First-principles data

When Ti<sub>Hf</sub> (7-fold site) in Sn<sub>3</sub>AgHf<sub>5</sub> (P6<sub>3</sub>/mcm, hexagonal) (1/20 substitution) is calculated with hybrid DFT (HSE06), the DOS near E<sub>F</sub> (about ±0.4 eV) is 0.528 states/eV per atom. When Hf substituting for Ti (next to 7 Al and 7 Ti) in Ti3Al2 (R-3m) (1 in 21) is calculated with r²SCAN+rVV10, the DOS near E<sub>F</sub> (about ±0.4 eV) is 0.631 states/eV per atom, the spin polarization near E<sub>F</sub> is -9.55 %, the M<sub>tot</sub> per cell is 10.1 μ_B and the highest spin magnetic moment among all atomic sites is 0.870 μ_B. We ran vdW-DF-cx on Co2NiAl5 (R-3m) and found that its DOS near E<sub>F</sub> (about ±0.4 eV) is 0.848 states/eV per atom, its spin polarization near E<sub>F</sub> is -46.93 % and its highest spin magnetic moment among all atomic sites is 1.262 μ_B. When Va<sub>Au</sub><sup>×</sup> in SnCu<sub>2</sub>Au<sub>2</sub> (P4/mbm, tetragonal) (periodic cell with 30 atoms) is calculated with optB86b-vdW, the DOS near E<sub>F</sub> (about ±0.4 eV) is 0.286 states/eV per atom.